Relaxed structures from a DFT study of Ga on Al's site at the Al core of the 90° Shockley partial in AlSb (F-43m)

They can include metastable forms and reference structures, such as a clean host or a free molecule. Learned potentials proposed many of the starting structures, and made any amorphous part.

The defect in the dipole's cell (Al287GaSb288, charge -2), relaxed in r2SCAN:
576
Lattice="21.3824 -21.4636 0.0156 23.9224 21.4636 -0.0279 0 0 17.4789" pbc="T T T"
Sb 22.256 -18.336 0.031
Al 24.752 -17.433 0.029
Sb 24.641 -14.754 0.018
Sb 17.074 -14.744 0.02
Al 19.602 -13.85 0.022
Al 27.127 -13.813 0.009
Sb 11.96 -11.175 0.025
Sb 19.565 -11.167 0.016
Sb 27.095 -11.15 0.005
Al 22.093 -10.276 0.012
Sb 22.129 -7.596 0.012
Al 9.371 -6.667 0.023
Al 17.093 -6.688 0.007
Al 24.654 -6.696 0.006
Al 32.142 -6.749 0.011
Sb 32.202 -4.077 0.006
Sb 9.28 -3.987 0.028
Sb 17.225 -4.011 0.002
Sb 24.787 -4.016 0.005
Al 4.178 -3.124 0.027
Al 19.792 -3.121 0.008
Sb 20.168 -0.46 0.007
Al 22.699 0.463 0.002
Sb 8.31 3.12 -0.007
Sb 23.034 3.13 0.003
Sb 38.597 3.084 0.019
Sb 15.64 3.262 -0.007
Al 33.323 3.941 0.037
Al 25.577 4.034 0.002
Al 41.116 4.037 0.006
Al 18.13 4.09 0.002
Sb 33.333 6.649 0.011
Sb 18.203 6.746 -0.001
Sb 25.693 6.712 0.003
Al 20.704 7.627 -0.001
Al 28.235 7.592 0.007
Al 35.878 7.574 0
Sb 20.723 10.294 0.001
Sb 28.268 10.277 0.004
Al 15.724 11.119 0.009
Al 23.231 11.189 -0.001
Al 30.802 11.171 0.008
Sb 15.7 13.771 0.035
Sb 23.187 13.863 -0.001
Sb 30.772 13.859 -0.001
Al 18.186 14.686 -0.014
Al 25.699 14.757 -0.002
Sb 25.587 17.433 -0.003
Al 20.554 18.317 -0.01
Al 34.732 -3.289 0.141
Sb 3.811 -0.454 0.116
Al 8.671 0.432 0.079
Al 1.267 0.457 0.061
Al 15.096 0.675 0.322
Sb 35.283 -0.677 0.599
Al 12.728 0.664 1.391
Sb 13.321 -3.887 2.022
Sb 37.867 -0.657 1.972
Al 13.261 -6.593 2.122
Sb 31.334 -0.49 2.114
Al 26.513 0.457 2.138
Sb 11.943 3.173 2.057
Al 14.389 4.151 2.149
Al 9.479 7.635 2.12
Sb 18.492 -18.322 2.212
Al 21.003 -17.421 2.215
Sb 20.876 -14.746 2.204
Sb 28.369 -14.723 2.176
Al 15.757 -13.889 2.205
Al 23.388 -13.853 2.2
Sb 15.752 -11.183 2.195
Sb 23.347 -11.177 2.194
Sb 30.829 -11.178 2.167
Al 33.348 -10.353 2.178
Al 18.292 -10.277 2.203
Al 25.856 -10.271 2.193
Al 10.698 -10.233 2.213
Sb 33.334 -7.708 2.183
Sb 18.333 -7.587 2.207
Sb 25.886 -7.599 2.189
Sb 10.709 -7.518 2.204
Al 20.878 -6.698 2.198
Al 28.4 -6.71 2.18
Sb 5.495 -3.999 2.22
Sb 21.016 -4.017 2.204
Sb 28.506 -4.035 2.178
Al 38.265 -3.297 2.183
Al 31.025 -3.165 2.191
Al 15.967 -3.064 2.165
Al 23.564 -3.108 2.189
Sb 23.934 -0.442 2.181
Al 19.04 0.451 2.222
Al 42.804 0.473 2.19
Sb 4.612 3.116 2.197
Sb 19.299 3.126 2.189
Sb 26.851 3.126 2.174
Al 37.187 3.889 2.191
Al 21.81 4.035 2.192
Al 29.44 3.977 2.185
Al 7.071 4.079 2.15
Sb 37.139 6.614 2.182
Sb 21.927 6.713 2.188
Sb 29.515 6.674 2.183
Sb 14.456 6.791 2.181
Al 16.968 7.613 2.188
Al 24.446 7.614 2.189
Al 32.069 7.561 2.211
Sb 16.975 10.266 2.197
Sb 24.483 10.294 2.189
Sb 32.094 10.271 2.193
Al 19.47 11.172 2.189
Al 27.007 11.189 2.189
Sb 19.424 13.838 2.192
Sb 26.979 13.872 2.188
Al 21.918 14.745 2.185
Al 29.505 14.78 2.191
Sb 21.798 17.417 2.183
Al 24.287 18.328 2.179
Sb 23.944 21.002 2.194
Al 35.839 -6.878 2.26
Sb 35.815 -4.241 2.342
Al 8.021 -3.043 2.254
Sb 16.548 -0.445 2.259
Al 5.114 0.46 2.278
Sb 34.54 3.047 2.267
Sb 7.715 -0.369 2.429
Al 33.819 0.45 2.478
Sb 12.77 -0.402 3.93
Sb 14.506 -7.516 4.343
Al 12.166 -2.999 4.268
Sb 41.495 -0.458 4.308
Al 38.898 0.438 4.31
Sb 15.556 3.115 4.314
Al 10.744 4.118 4.268
Sb 10.725 6.773 4.293
Sb 22.257 -18.336 4.4
Al 24.756 -17.433 4.397
Sb 17.067 -14.76 4.386
Sb 24.632 -14.761 4.385
Al 19.595 -13.862 4.386
Al 27.131 -13.862 4.376
Sb 11.963 -11.184 4.39
Sb 19.566 -11.18 4.381
Sb 27.08 -11.194 4.373
Al 22.091 -10.286 4.378
Al 29.584 -10.316 4.357
Al 14.488 -10.228 4.37
Sb 29.578 -7.661 4.365
Sb 22.131 -7.607 4.375
Al 32.096 -6.859 4.366
Al 17.071 -6.655 4.389
Al 24.652 -6.697 4.371
Al 9.454 -6.546 4.396
Sb 32.11 -4.224 4.362
Sb 39.464 -4.086 4.418
Sb 17.169 -3.966 4.397
Sb 24.786 -4.023 4.368
Sb 9.485 -3.813 4.401
Al 4.143 -3.134 4.393
Al 19.76 -3.103 4.383
Al 27.313 -3.117 4.365
Sb 3.772 -0.462 4.395
Sb 27.654 -0.452 4.362
Al 15.269 0.428 4.413
Al 30.213 0.401 4.36
Al 1.238 0.456 4.393
Al 22.71 0.458 4.39
Sb 23.049 3.127 4.369
Sb 30.686 3.071 4.394
Sb 38.559 3.106 4.367
Sb 8.249 3.255 4.365
Al 18.058 4.014 4.366
Al 25.594 4.029 4.363
Al 41.099 4.019 4.359
Sb 33.328 6.643 4.418
Sb 18.172 6.688 4.373
Sb 25.711 6.713 4.365
Al 13.22 7.642 4.362
Al 20.676 7.596 4.373
Al 28.253 7.602 4.366
Al 35.878 7.563 4.375
Sb 13.21 10.286 4.364
Sb 20.706 10.271 4.376
Sb 28.296 10.297 4.366
Al 15.729 11.113 4.39
Al 23.214 11.176 4.373
Al 30.834 11.214 4.374
Sb 15.706 13.756 4.423
Sb 23.171 13.852 4.375
Sb 30.841 13.923 4.367
Al 18.174 14.711 4.386
Al 25.681 14.748 4.37
Sb 25.558 17.423 4.369
Al 20.534 18.337 4.361
Al 34.56 -3.292 4.498
Sb 20.15 -0.441 4.455
Al 33.301 3.936 4.466
Al 8.832 0.666 4.709
Sb 34.144 -0.676 4.843
Al 11.192 0.656 5.786
Sb 11.919 3.17 6.437
Sb 30.83 -11.187 6.538
Sb 13.313 -3.888 6.542
Sb 31.49 -0.647 6.467
Al 42.719 0.449 6.54
Al 26.457 0.47 6.547
Al 14.412 4.043 6.512
Al 21.799 4.016 6.55
Sb 14.441 6.71 6.531
Al 9.484 7.621 6.493
Al 24.445 7.598 6.55
Sb 26.969 13.852 6.548
Al 29.492 14.754 6.546
Sb 23.923 21.016 6.547
Sb 18.456 -18.336 6.581
Al 20.976 -17.439 6.58
Sb 20.86 -14.76 6.576
Sb 28.365 -14.72 6.576
Al 23.375 -13.868 6.571
Al 15.798 -13.842 6.571
Sb 15.771 -11.151 6.551
Sb 23.333 -11.19 6.566
Al 18.308 -10.268 6.564
Al 25.842 -10.287 6.555
Al 33.34 -10.331 6.562
Al 10.698 -10.242 6.577
Sb 33.323 -7.689 6.57
Sb 18.347 -7.587 6.557
Sb 25.863 -7.616 6.558
Sb 10.708 -7.527 6.576
Al 35.826 -6.834 6.609
Al 20.888 -6.701 6.559
Al 28.376 -6.738 6.552
Al 13.257 -6.597 6.55
Sb 28.461 -4.072 6.555
Sb 5.47 -4.033 6.564
Sb 21.022 -4.026 6.553
Al 30.986 -3.266 6.555
Al 38.192 -3.173 6.59
Al 7.983 -3.067 6.566
Al 23.567 -3.117 6.554
Al 15.925 -3.033 6.605
Sb 23.928 -0.453 6.562
Sb 37.931 -0.495 6.576
Al 4.899 0.448 6.614
Al 18.828 0.454 6.624
Sb 4.606 3.124 6.569
Sb 19.274 3.112 6.555
Sb 26.831 3.135 6.556
Sb 34.747 3.088 6.624
Al 29.407 4.007 6.56
Al 37.279 4.012 6.588
Al 7.074 4.084 6.576
Sb 21.923 6.697 6.553
Sb 29.503 6.696 6.558
Sb 37.197 6.701 6.561
Al 16.945 7.589 6.559
Al 32.057 7.577 6.59
Sb 16.964 10.251 6.578
Sb 24.481 10.278 6.552
Sb 32.09 10.281 6.566
Al 19.46 11.166 6.562
Al 27.005 11.171 6.551
Sb 19.417 13.836 6.574
Al 21.907 14.759 6.556
Sb 21.787 17.436 6.557
Al 24.28 18.342 6.552
Sb 35.778 -4.194 6.656
Sb 7.386 -0.447 6.664
Sb 16.215 -0.361 6.774
Al 35.465 0.486 6.778
Sb 11.16 -0.429 8.3
Al 11.797 -3.028 8.63
Al 10.756 4.106 8.634
Al 27.116 -13.833 8.747
Sb 27.073 -11.175 8.744
Al 14.495 -10.264 8.742
Al 29.583 -10.314 8.724
Sb 29.575 -7.662 8.736
Sb 14.537 -7.568 8.713
Al 17.092 -6.69 8.745
Al 24.646 -6.701 8.746
Sb 17.223 -4.013 8.739
Sb 24.772 -4.024 8.746
Al 19.79 -3.125 8.743
Al 27.298 -3.11 8.737
Sb 34.18 -0.657 8.738
Sb 20.159 -0.463 8.74
Sb 27.689 -0.45 8.707
Al 30.288 0.4 8.651
Al 22.689 0.459 8.727
Sb 8.313 3.121 8.729
Sb 23.033 3.126 8.739
Sb 30.697 3.072 8.721
Sb 15.64 3.263 8.734
Al 25.576 4.03 8.739
Al 41.093 4.027 8.749
Al 18.131 4.086 8.743
Sb 18.205 6.742 8.744
Sb 25.694 6.709 8.74
Sb 10.718 6.759 8.677
Al 13.225 7.609 8.713
Al 20.706 7.625 8.738
Al 28.236 7.59 8.744
Al 35.873 7.563 8.75
Sb 13.215 10.258 8.719
Sb 20.725 10.293 8.742
Sb 28.27 10.275 8.742
Al 23.23 11.192 8.736
Sb 23.186 13.866 8.735
Sb 30.774 13.856 8.74
Al 25.697 14.76 8.733
Sb 25.584 17.436 8.728
Al 20.514 18.337 8.743
Sb 22.247 -18.342 8.765
Al 24.744 -17.442 8.764
Sb 17.069 -14.75 8.762
Sb 24.629 -14.766 8.756
Al 19.594 -13.854 8.762
Sb 11.958 -11.184 8.766
Sb 19.561 -11.171 8.756
Al 22.088 -10.281 8.752
Sb 22.122 -7.602 8.751
Al 32.084 -6.837 8.758
Al 9.373 -6.67 8.763
Sb 32.118 -4.206 8.758
Sb 39.427 -4.057 8.783
Sb 9.28 -3.989 8.766
Al 34.574 -3.257 8.827
Al 4.175 -3.122 8.761
Sb 3.795 -0.454 8.845
Sb 41.559 -0.457 8.759
Al 1.241 0.45 8.778
Al 8.671 0.432 8.808
Sb 38.578 3.079 8.766
Al 33.319 3.886 8.792
Sb 33.336 6.611 8.76
Al 15.715 11.143 8.757
Al 30.805 11.168 8.753
Sb 15.678 13.8 8.79
Al 18.155 14.741 8.75
Al 38.985 0.392 8.87
Al 15.092 0.676 9.064
Al 12.732 0.662 10.157
Sb 13.321 -3.887 10.767
Sb 11.945 3.175 10.8
Sb 18.487 -18.327 10.949
Sb 20.873 -14.749 10.943
Sb 28.37 -14.726 10.915
Al 15.754 -13.89 10.947
Al 23.384 -13.858 10.939
Sb 15.751 -11.184 10.935
Sb 23.341 -11.182 10.934
Sb 30.832 -11.177 10.905
Al 33.355 -10.356 10.922
Al 18.29 -10.279 10.942
Al 25.848 -10.279 10.933
Sb 33.342 -7.715 10.923
Sb 18.33 -7.589 10.947
Sb 25.872 -7.608 10.931
Sb 10.709 -7.522 10.944
Al 20.873 -6.702 10.938
Al 28.384 -6.724 10.921
Al 13.261 -6.595 10.863
Sb 28.48 -4.052 10.92
Sb 21.005 -4.021 10.944
Al 30.991 -3.173 10.918
Al 15.967 -3.066 10.905
Al 23.55 -3.113 10.929
Sb 31.334 -0.506 10.904
Sb 37.567 -0.473 10.95
Sb 23.876 -0.444 10.928
Al 26.431 0.465 10.881
Al 42.81 0.465 10.914
Sb 4.612 3.115 10.932
Sb 19.3 3.12 10.928
Sb 26.838 3.127 10.919
Al 37.2 3.88 10.949
Al 21.81 4.03 10.928
Al 29.43 3.984 10.916
Al 7.071 4.076 10.885
Al 14.39 4.154 10.89
Sb 37.141 6.608 10.929
Sb 21.929 6.707 10.924
Sb 29.511 6.679 10.924
Sb 14.456 6.795 10.922
Al 9.48 7.637 10.861
Al 16.967 7.619 10.927
Al 24.446 7.614 10.924
Sb 16.973 10.274 10.935
Sb 24.485 10.293 10.923
Sb 32.097 10.257 10.935
Al 19.467 11.179 10.925
Al 27.008 11.191 10.924
Sb 19.421 13.845 10.924
Sb 26.98 13.874 10.922
Al 21.915 14.751 10.92
Al 29.506 14.783 10.927
Sb 21.798 17.42 10.912
Al 24.286 18.328 10.911
Sb 23.95 21 10.92
Al 20.994 -17.425 10.95
Al 10.697 -10.238 10.953
Al 35.81 -6.762 10.985
Sb 35.782 -4.104 11.035
Sb 5.497 -3.996 10.954
Al 38.214 -3.053 10.959
Al 8.024 -3.043 10.991
Sb 16.541 -0.446 11.003
Al 19.037 0.445 10.962
Al 5.115 0.46 11.005
Sb 34.576 2.975 11.008
Al 32.074 7.54 10.952
Sb 7.723 -0.367 11.164
Al 33.958 0.332 11.166
Sb 12.759 -0.394 12.695
Al 39.062 0.416 12.933
Al 12.165 -2.994 13.012
Al 30.087 0.433 13.016
Al 10.755 4.128 13.013
Sb 10.726 6.781 13.035
Sb 22.258 -18.335 13.134
Al 24.756 -17.434 13.133
Sb 17.078 -14.751 13.124
Sb 24.633 -14.762 13.123
Al 19.602 -13.856 13.126
Al 27.131 -13.865 13.115
Sb 11.96 -11.19 13.132
Sb 19.568 -11.176 13.121
Sb 27.079 -11.199 13.112
Al 22.092 -10.285 13.119
Al 29.583 -10.323 13.095
Al 14.485 -10.232 13.11
Sb 29.574 -7.672 13.103
Sb 22.127 -7.607 13.117
Sb 14.504 -7.52 13.085
Al 32.095 -6.885 13.102
Al 17.068 -6.658 13.129
Al 24.647 -6.701 13.114
Al 9.453 -6.547 13.134
Sb 32.091 -4.256 13.08
Sb 39.468 -4.061 13.103
Sb 17.165 -3.969 13.139
Sb 24.771 -4.028 13.111
Sb 9.485 -3.814 13.14
Al 4.148 -3.134 13.128
Al 19.755 -3.106 13.127
Al 27.295 -3.13 13.101
Sb 3.788 -0.462 13.125
Sb 27.572 -0.459 13.092
Sb 41.621 -0.453 13.095
Al 1.26 0.459 13.112
Al 22.686 0.462 13.144
Sb 15.557 3.115 13.054
Sb 23.043 3.129 13.112
Sb 30.673 3.072 13.124
Sb 38.597 3.088 13.113
Sb 8.255 3.271 13.107
Al 18.059 4.011 13.105
Al 25.585 4.036 13.101
Al 41.108 4.032 13.1
Sb 18.172 6.686 13.109
Sb 25.707 6.719 13.105
Al 13.223 7.646 13.106
Al 20.678 7.591 13.107
Al 28.248 7.611 13.101
Al 35.875 7.555 13.113
Sb 13.216 10.291 13.11
Sb 20.71 10.264 13.104
Sb 28.294 10.304 13.104
Al 15.725 11.148 13.117
Al 23.216 11.174 13.108
Al 30.833 11.216 13.108
Sb 15.698 13.8 13.126
Sb 23.176 13.849 13.104
Sb 30.84 13.925 13.104
Al 18.175 14.739 13.107
Al 25.685 14.747 13.105
Sb 25.565 17.422 13.099
Al 20.55 18.339 13.099
Sb 20.135 -0.444 13.202
Al 15.263 0.431 13.16
Al 33.318 3.878 13.19
Sb 33.334 6.603 13.157
Al 34.525 -3.306 13.256
Al 8.798 0.684 13.461
Sb 34.085 -0.683 13.744
Ga 11.115 0.661 14.487
Sb 31.432 -0.656 15.034
Sb 38.012 -0.48 15.196
Sb 11.912 3.147 15.171
Al 9.487 7.628 15.237
Sb 18.477 -18.328 15.319
Al 20.991 -17.43 15.322
Sb 20.87 -14.752 15.315
Sb 28.368 -14.714 15.317
Al 23.383 -13.862 15.311
Al 15.8 -13.843 15.306
Sb 15.771 -11.152 15.291
Sb 23.338 -11.185 15.306
Sb 30.836 -11.177 15.28
Al 18.308 -10.269 15.304
Al 25.847 -10.285 15.295
Al 33.346 -10.321 15.308
Al 10.697 -10.239 15.313
Sb 33.341 -7.673 15.311
Sb 18.346 -7.588 15.298
Sb 25.869 -7.615 15.298
Sb 10.707 -7.525 15.315
Al 35.849 -6.833 15.342
Al 20.886 -6.701 15.301
Al 28.384 -6.745 15.29
Al 13.257 -6.596 15.29
Sb 28.464 -4.081 15.289
Sb 5.469 -4.032 15.303
Sb 21.02 -4.026 15.297
Sb 13.312 -3.888 15.284
Al 30.986 -3.279 15.256
Al 38.243 -3.165 15.288
Al 7.983 -3.072 15.305
Al 23.563 -3.116 15.298
Al 15.924 -3.034 15.346
Sb 23.918 -0.451 15.312
Al 26.442 0.481 15.291
Al 42.845 0.471 15.267
Sb 4.606 3.128 15.308
Sb 19.273 3.113 15.296
Sb 26.825 3.143 15.293
Al 14.403 4.031 15.252
Al 21.797 4.019 15.292
Al 29.397 4.023 15.279
Al 37.303 4.002 15.306
Al 7.074 4.089 15.322
Sb 14.438 6.701 15.271
Sb 21.922 6.699 15.293
Sb 29.499 6.708 15.293
Sb 37.198 6.694 15.298
Al 16.941 7.589 15.289
Al 24.443 7.601 15.29
Al 32.055 7.58 15.309
Sb 16.963 10.253 15.296
Sb 24.479 10.281 15.291
Sb 32.089 10.284 15.298
Al 19.465 11.154 15.288
Al 27.004 11.173 15.291
Sb 19.431 13.819 15.278
Sb 26.968 13.854 15.288
Al 21.92 14.748 15.29
Al 29.491 14.755 15.284
Sb 21.812 17.422 15.282
Al 24.301 18.336 15.289
Sb 24.008 21.016 15.294
Sb 35.825 -4.187 15.381
Sb 7.385 -0.45 15.413
Al 4.898 0.451 15.353
Al 18.826 0.455 15.372
Sb 34.763 3.064 15.391
Sb 16.216 -0.362 15.516
Al 35.549 0.475 15.637
Sb 11.152 -0.42 17.011
Al 30.361 0.444 17.33
Al 11.793 -3.016 17.366
Sb 27.76 -0.449 17.4
Al 39.159 0.432 17.389
Sb 30.708 3.107 17.437
Al 10.755 4.099 17.366
Sb 10.717 6.754 17.417
Al 14.498 -10.261 17.481
Al 29.608 -10.276 17.465
Sb 14.539 -7.566 17.452
Sb 29.627 -7.611 17.476
Sb 39.482 -4.118 17.455
Al 27.32 -3.111 17.471
Sb 41.676 -0.464 17.463
Al 13.223 7.605 17.452
Sb 13.216 10.255 17.46
